Cu5Zn6V6O26 [P-1, triclinic] by r²SCAN+U (remark: with a line 91% as strong at 787 cm⁻¹) -> position of the strongest IR band 703 cm⁻¹
Ni5GeO4(BO3)2 [Pnma] by r²SCAN+U -> position of the strongest IR band 1270 cm⁻¹, IR intensity of the strongest mode 1698 km/mol per formula unit, total IR intensity per unit volume 75.65 km/mol per Å³, ratio of strongest-line to total infrared intensity (I_max/I_tot) 13 %, highest Γ-point phonon frequency without LO–TO splitting 1368 cm⁻¹
SrFeSbO6 [P312, trigonal] by r²SCAN -> position of the strongest IR band 494 cm⁻¹, IR intensity of the strongest mode 3077 km/mol per formula unit, total IR intensity per unit volume 60.77 km/mol per Å³, ratio of strongest-line to total infrared intensity (I_max/I_tot) 42 %, highest Γ-point phonon frequency without LO–TO splitting 678 cm⁻¹
SrNiF4 [Cmc21] by r²SCAN+U -> position of the strongest IR band 252 cm⁻¹, IR intensity of the strongest mode 219 km/mol per formula unit, total IR intensity per unit volume 15.79 km/mol per Å³, ratio of strongest-line to total infrared intensity (I_max/I_tot) 17 %, highest Γ-point phonon frequency without LO–TO splitting 508 cm⁻¹
Cu2VO3(AsO4) [Cc] by r²SCAN+U (remark: with a line 93% as strong at 737 cm⁻¹) -> position of the strongest IR band 789 cm⁻¹
Ra2Cu3O5 [Cmmm] by r²SCAN+U (remark: with a line 88% as strong at 409 cm⁻¹) -> position of the strongest IR band 516 cm⁻¹
Ni2V4O9 [Cc, monoclinic] by r²SCAN+U (remark: with a line 96% as strong at 458 cm⁻¹) -> position of the strongest IR band 513 cm⁻¹
Y3CrO6 [R-3, rhombohedral] by r²SCAN (remark: with a line 89% as strong at 361 cm⁻¹) -> position of the strongest IR band 446 cm⁻¹